AlB2-type YB₂ (P6/mmm) by SCAN -> heat of formation -0.62 eV/atom
Ti₄O₅ (I4/m) by LDA -> calculated bandgap energy 0.00 eV